compound	space group	system	functional	remark	result	lab value
Co2ZnGe	P4/mmm	(110) surface, 4.0 Å film	optB86b-vdW	-	vacuum work function 4.8 eV	-
KRhF₆	-	thin film exposing the (112̄0) face, about 8 Å thick, with Br for the outermost F	HSE06 hybrid DFT	-	E_vac − E_VBM 6.7 eV	-
Ca₃Au₄Sn	R3̄m, rhombohedral	neutral calcium vacancy (14-fold site), 32-atom cell, from the pure elements	r2SCAN+SOC	doubtful: it includes the strain energy of another functional's geometry	defect formation enthalpy ΔHf 2.1 eV	-
Cu₄AuSn	C2, monoclinic	-	DFT (PBEsol)	doubtful	mixing energy relative to Au₅Sn and Cu₅Sn in the R32 structure -20.29 meV per atom	-
MnNiGe(001) slab	Pnma, orthorhombic	10.5 Å film	PET-OMat-S (machine-learned potential)	-	surface energy γ 1.7 J m-2	-
Rb₆Tl₃AsP₂	C2, monoclinic	-	r2SCAN meta-GGA	-	hole conductivity effective mass (directional harmonic mean) 0.788 m₀; G_VRH 7.10 GPa; aggregate Young's modulus Y (VRH) 18.61 GPa; mixing energy relative to Rb₂TlAs and Rb₂TlP in the Amm2 structure 0.181 meV per atom; ν_VRH 0.311; polycrystalline longitudinal sound velocity 2.396 km s⁻¹	-
MgCd2Hg2Te5	Cm	Zn substituting for Hg (site 1 of 2), 1 in 6	PET-MAD-S 1.6 (machine-learned potential)	-	substitution energy E_sub -0.7 eV	-
ScTiNi	P6̄2m, hexagonal	hafnium-on-titanium substitution, 1 in 9	DFT (PBEsol)	-	substitution energy E_sub 0.1 eV	-
Ga₃AlAs₂Sb₂	C2, monoclinic	lead-on-gallium substitution (site 2 of 2), 1 in 12	PET-OMat-S+D3(BJ) (machine-learned potential)	-	substitution energy E_sub 1.2 eV	-
zinc-blende InSb	F-43m	-	r2SCANh	-	calculated largest energy gap near the Fermi level 0.470 eV; calculated energy of the lowest unoccupied state relative to the highest occupied state 0.470 eV	band gap 0.17 eV (sphalerite, 300 K, direct)
PdZn₃	C2/m, monoclinic	neutral palladium vacancy, 32-atom cell	GAM	-	density of states within about 0.4 eV of the Fermi energy 0.288 states/eV per atom	-
Mg₃ZnO₄	P4̄3m, cubic	copper-on-zinc substitution, 1 in 4	r2SCAN meta-GGA	-	M_tot per cell 1 μB; largest local magnetic moment (spin contribution) 0.631 μB	-
TiV₅(110) slab	C2/m, monoclinic	3.6 Å film	HSE06 hybrid DFT	-	vacuum work function 4.0 eV	-
Mg14MnGa	P-6m2	neutral Ga-on-Mg antisite (next to 1 Ga, 10 Mg and 1 Mn), 48-atom cell	SCAN	doubtful	M_tot per cell 12.11 μB	-
Cd₂HgSe₂Te(010) slab	Cm, monoclinic	6.6 Å film	DFT (PBEsol)	-	surface energy γ 0.3 J m-2	-
HfMoGe(001) slab	Pnma, orthorhombic	8.3 Å film	optB86b-vdW	-	vacuum work function 4.5 eV	-
Mn₂VS₄(001) slab	C2/m, monoclinic	5.2 Å film	r2SCAN meta-GGA	doubtful	surface energy γ 1.1 J m-2	-
HfTa₃Si₂(110) slab	Fmm2, orthorhombic	8.8 Å film	AM05	-	density of states within about 0.2 eV of the Fermi energy 0.612 states/eV per atom	-
ZrTi₂Fe₃	P4/mmm, tetragonal	-	BEEF-vdW	-	density of states within about 0.4 eV of the Fermi energy 0.594 states/eV per atom	-
K₂CaHfSe₄	P2/m, monoclinic	-	DD-PBE0	-	calculated largest energy gap near the Fermi level 1.892 eV; calculated energy of the lowest unoccupied state relative to the highest occupied state 1.892 eV	-
Zr₂WVC₄(112̄0) slab	R3m, rhombohedral	7.9 Å film	PET-OMAD-S (machine-learned potential)	-	surface energy γ 3.1 J m-2	-
ZnNi2Se4	I41/amd	-	WC	-	density of states within about 0.4 eV of the Fermi energy 0.620 states/eV per atom	-
Y₃C₂(112̄0) slab	R3̄m, rhombohedral	3.6 Å film	DFT (PBEsol)	-	vacuum work function 2.1 eV	-
Sc8C3O	R-3m	neutral C interstitial, 48-atom cell	r2SCAN meta-GGA	-	maximum host-atom displacement 0.100 Å	-